DFT results

## epsilon-Bi2O3 in Pccn
GGA-PBEsol results
mean electron effective mass: 0.54 m_e

## SrPdCoAl5 in Imm2
r²SCAN+rVV10 results
formation energy: -0.5 eV/atom

## AlWN3 in Pmc21
r²SCAN results
volume: 13 Å³/atom

## Fe5Si7 in I4mm, (001) plane strained biaxially by -3%, remaining dimensions unchanged
GGA-PBEsol results
remark: doubtful
energy relative to the unstrained cell: 36.03 meV/atom